methylated a-SiO$_{2}$ (SiOCH model) with 2.8 Si-CH$_{3}$ and 1.4 OH per nm², reaction O-H* + Si(OH)(OtBu)3 → O-Si(OtBu)3* + H2O (Si(OH)(OtBu)3 = tris(tert-butoxy)(hydroxy)silane), in-plane cell area 1.45 nm², pressure of the gas 10 Pa
functional: transition-state theory on optB88-vdW//r²SCAN+rVV10
remark: r2SCAN+rVV10 missed its lab check on sticking probabilities; one patch of a glass that a learned potential made; the slab may have a lower form; with estimated vibrations
log10 k$_{fwd}$ (k$_{fwd}$ in s⁻¹, adsorbed reactant) at 250 °C: -3.2

amorphous InGaZnO4 (cooled at 3 K/ps), O atom (bonded to 1 In, 1 Ga and 2 Zn; 2.96 Å from the defect) at an O vacancy holding one H (charge +1; as H on metal; the missing O was bonded to 2 In, 1 Ga and 1 Zn; nearest metals Ga at 1.6 Å, Zn at 2.0 Å, In at 2.2 Å, In at 2.6 Å and Zn at 3.3 Å)
functional: DFT (r2SCAN)
remark: not checked against measurements; a learned potential made the glass; without the cell's charged background, about 0.2 eV higher per unit of positive charge; with the core hole its sign may differ
initial-state contribution to the O 1s binding energy shift from the average over O atoms in the defect-free film: -0.03 eV
initial-state chemical shift of the O 1s XPS binding energy from the same atom's defect-free value: 0.10 eV